Simulation summary

Formula; Space group; Case; Functional; Remark; Result
Be2Ge2As3P; Pm; -; AM05; -; N(E) within ~0.4 eV of EF 0.051 states/eV per atom
NbTa₂TiC₄; R3m; substitutional hafnium on the titanium site, 1-in-4 replacement; PET-OMat-S (machine-learned potential); -; ΔE_sub -0.11 eV
Mg₃H₂Cl₄; I4/mmm; neutral vacant magnesium site (6-fold site), supercell of 36 atoms; PBEsol; -; "avg. 1NN radial relaxation around the defect (+ outward, − inward) -0.304 Å; maximum host-atom displacement 0.304 Å"
Al₁₀TiNb; P312; substitutional tin on the aluminum site (site 2 of 5), 1-in-30 replacement; PBE; doubtful: it includes the strain energy of another functional's geometry; ΔE_sub 0.74 eV
GaLuO₃; C2/m; neutral vacant lutetium site, relative to the pure elements, supercell of 30 atoms; r²SCAN; doubtful: it includes the strain energy of another functional's geometry; defect formation energy 14.65 eV
(112̄0) In₂PAs surface; R3m; 8.6 Å thin film; PBE; -; ionization energy 5.07 eV
CoNiSi4; P4/mmm; neutral Ni vacancy, under -2% of biaxial strain in the (001) plane, 24-atom cell, from the pure elements; r²SCAN; doubtful: it includes the strain energy of another functional's geometry; defect formation energy 2.89 eV
trigermanium tetranitride; P31c; substitutional carbon on the nitrogen site (site 3 of 4), 1-in-16 replacement; MACE-MPA-0 (machine-learned potential); -; ΔE_sub 2.32 eV
AgGaS2; -; (110) film, about 8 Å thick (on the ordered crystal's own axes), with O for the outermost S; PBE; -; electron affinity χ 4.50 eV
Zr2Ti3N5; C2/m; -; SevenNet-l3i5 (machine-learned potential); -; enthalpy of formation -1.70 eV per atom
SnTaSe₄; C2/m; 2D sheet, 1 monolayer; PBE; doubtful: it includes the strain energy of another functional's geometry; enthalpy of formation -0.54 eV per atom
(111) Zn₃V surface; Pm3̄m; 8.7 Å thin film; PBEsol; -; N(E) within ~0.2 eV of EF 1.048 states/eV per atom